Eu(OH)3 (P63/m) | r²SCAN (remark: the magnetic order is undecided) | largest site-resolved magnetic moment 5.98 μ_B | saturation magnetization 1.10 T | energetic preference for ferromagnetism over the lowest-lying alternative ordering 0.0 meV per magnetic atom
orthorhombic nickel cobalt vanadium selenide (NiCoVSe4) (Imma) | r²SCAN | largest site-resolved magnetic moment 2.15 μ_B | saturation magnetization 0.01 T | absolute value of the spin polarization at E_F 68 %
rhombohedral lithium gadolinium telluride (LiGdTe2) (R-3m) | r²SCAN | largest site-resolved magnetic moment 7.03 μ_B | saturation magnetization 0.00 T | energetic preference for ferromagnetism over the lowest-lying alternative ordering -1 meV per magnetic atom
hexagonal Ba-Ca-Sn-Bi compound Ba3Ca3SnBi2 (P-62m) | r2SCAN+rVV10 | largest site-resolved magnetic moment 0.14 μ_B | saturation magnetization 0.07 T | absolute value of the spin polarization at E_F 97 % | energetic preference for ferromagnetism over the lowest-lying alternative ordering 52 meV per magnetic atom
rhombohedral GdSbF6 (R3) | r2SCAN+rVV10 | largest site-resolved magnetic moment 6.87 μ_B | saturation magnetization 0.78 T | energetic preference for ferromagnetism over the lowest-lying alternative ordering 0.0 meV per magnetic atom
monoclinic Na2CoSiO4 (sodium cobalt orthosilicate) (Pc) | PBE | largest site-resolved magnetic moment 2.34 μ_B | saturation magnetization 0.00 T | energetic preference for ferromagnetism over the lowest-lying alternative ordering -1 meV per magnetic atom; vs lab value: Na2CoSiO4 (phase not stated): ordered moment = 2.7 μB (for Co, 1.2 K)
Cs2PdF5 (P4/mmm) | HSE06 | largest site-resolved magnetic moment 0.57 μ_B | saturation magnetization 0.00 T
orthorhombic hafnium iron antimonide (HfFeSb) (Pnma) | r²SCAN | largest site-resolved magnetic moment 2.05 μ_B | saturation magnetization 0.00 T | absolute value of the spin polarization at E_F 0.0 % | energetic preference for ferromagnetism over the lowest-lying alternative ordering -81 meV per magnetic atom